{"formula": "Pd3Ni3GeSi2", "sg": "#174", "case": "-3% biaxial strain in the (0001) plane", "xc": "PBEsol", "unit-cell edge length a [Å]": 5.965, "c lattice constant [Å]": 3.623, "ρ_calc [g/cc]": 9.284, "average nearest-neighbor distance [Å]": 2.331, "minimum first-shell distance around Ni [Å]": 2.280, "longest center-to-vertex distance in the Ni coordination polyhedron [Å]": 2.333}
{"formula": "zinc-blende ZnSe", "sg": "F-43m", "case": "-2.25% biaxial strain in the (110) plane", "measured": "unstrained ZnSe (cubic, F-43m): band gap = 2.8 eV", "xc": "GW (G0W0@PBE)", "calculated smallest valence-to-conduction band gap at the same k-point [eV]": 2.362}
{"formula": "VO2(R)", "xc": "r²SCAN+D3(BJ)-ATM", "magnetic moment [μB per atom]": 0.3}
{"formula": "Pd8PI", "sg": "P-4", "case": "+2% uniaxial strain along [110]", "xc": "PBE", "c lattice constant [Å]": 5.811, "ρ_calc [g/cc]": 10.07, "average nearest-neighbor distance [Å]": 2.410, "minimum first-shell distance around Pd [Å]": 2.353, "longest center-to-vertex distance in the Pd coordination polyhedron [Å]": 2.414, "mean strain normal to the load axis [%]": -0.752}
{"formula": "defect chalcopyrite CdGa2Se4", "sg": "I-4", "xc": "PET-OMAD-S (machine-learned potential)", "formation energy from the elements [eV atom⁻¹]": -0.6}
{"formula": "MnN", "sg": "#225", "measured": "MnN (θ, tetragonally distorted rocksalt, I4/mmm): ordered moment = 3.3 μB (for Mn, 298 K, neutron powder diffraction)", "xc": "AM05", "D(E) averaged from about 0.2 eV below to about 0.2 eV above EF [states/eV per atom]": 0.609, "mean carrier speed at the Fermi energy [10⁵ m/s]": 5.049, "spin polarization near EF [%]": -15.23, "maximum atom-resolved spin moment [Bohr magnetons]": 2.545, "E − EZB [meV atom⁻¹]": 112.5}
{"formula": "HfZr3SSe7", "sg": "P3m1", "xc": "PET-OMat-S+D3(BJ) (machine-learned potential)", "remark": "without LO-TO splitting", "highest optical phonon frequency at Γ [cm⁻¹]": 317}
{"formula": "ScGaO3", "sg": "R32", "xc": "r2SCAN", "volume per atom [Å^3/atom]": 11}
{"formula": "MgZn4S5", "sg": "R3m", "xc": "PBE", "calculated smallest valence-to-conduction band gap at the same k-point [eV]": 2.150}
{"formula": "Hg2AsF", "sg": "#187", "xc": "PBE", "D(E) averaged from about 0.2 eV below to about 0.2 eV above EF [states/eV per atom]": 0.243}
{"formula": "SnSSe", "case": "2D form, +0.75% uniaxial strain in its plane, at right angles to a shortest lattice vector", "xc": "PET-OMat-S (machine-learned potential)", "strain energy per atom [meV atom⁻¹]": 0.405, "uniaxial stress as force per unit width (positive for tension) [N/m]": 0.417}
{"formula": "AgGaSTe", "sg": "#160", "xc": "PET-MAD-S 1.6+D3(BJ) (machine-learned potential)", "formation energy from the elements [eV atom⁻¹]": -0.4}
{"formula": "MnB2", "sg": "#191", "case": "+1.6% biaxial strain in the (0001) plane", "measured": "unstrained MnB2 (P6/mmm): saturation moment per atom = 0.19 μB (per Mn atom, corrected for Mn3B4 impurity)", "xc": "LDA", "magnetic moment [μB per atom]": 0.0}
{"formula": "Cs2Co3SnF12", "sg": "#166", "xc": "r2SCAN", "calculated gap between occupied and unoccupied bands at the sampled k-points (may overestimate the band gap, reported as 0 below 0.1 eV) [eV]": 1.58}
{"formula": "ScGe2SbSe5", "sg": "#156", "xc": "GW (G0W0@PBE)", "calculated energy gap [eV]": 0.9}
{"formula": "ZrTaAlC", "sg": "#186", "xc": "optB88-vdW", "remark": "doubtful: it includes the strain energy of another functional's geometry", "energy relative to the ordered P-3m1 structure [meV atom⁻¹]": -38.88}
{"formula": "hexagonal WO3", "sg": "#191", "measured": "WO3 (phase not stated): Debye temperature = 380 K (1 to 55 K, calorimetric, heat capacity)", "xc": "PET-OMat-S (machine-learned potential)", "elastic stiffness constant C44 [GPa]": 58.13, "Poisson's ratio (Voigt–Reuss–Hill average)": 0.232, "vL (polycrystal) [km s⁻¹]": 7.175, "shear sound speed (polycrystalline) [km s⁻¹]": 4.237, "Debye temperature (elastic) [K]": 558.7}
{"formula": "In2TeS", "sg": "#46", "xc": "WC", "formation energy from the elements [eV atom⁻¹]": -0.4}
{"formula": "PdP2", "sg": "C2/c", "case": "+1% biaxial strain in the (001) plane", "xc": "PBEsol", "remark": "doubtful: the gap is so narrow that the bands may be inverted", "directionally averaged hole effective mass (harmonic mean) [m_0]": 0.797}
{"formula": "In4P2AsSb", "sg": "R3m", "case": "+0.8% biaxial strain in the (0001) plane", "xc": "PBE", "unit-cell edge length a [Å]": 4.405, "c lattice constant [Å]": 42.81, "ρ_calc [g/cc]": 4.972, "average nearest-neighbor distance [Å]": 2.641, "minimum first-shell distance around Sb [Å]": 2.784, "longest center-to-vertex distance in the Sb coordination polyhedron [Å]": 2.866}
{"formula": "TiPO4", "sg": "#63", "case": "+0.5% biaxial strain in the (010) plane", "xc": "PBE+U", "remark": "doubtful", "D(E) averaged from about 0.4 eV below to about 0.4 eV above EF [states/eV per atom]": 0.115}
{"formula": "Mo4S3Te5", "sg": "Pm", "xc": "PET-OMAD-S+D3(BJ) (machine-learned potential)", "minimum optical phonon frequency ω_min at the Γ point (imaginary modes negative) [cm⁻¹]": 29.98}
{"formula": "Al3PAs2", "sg": "Cc", "xc": "PET-OMat-S (machine-learned potential)", "formation energy from the elements [eV atom⁻¹]": -0.5}
{"formula": "rock-salt MgS", "sg": "Fm-3m", "measured": "bulk modulus = 78.9 GPa", "xc": "PBE", "bulk modulus K [GPa]": 74}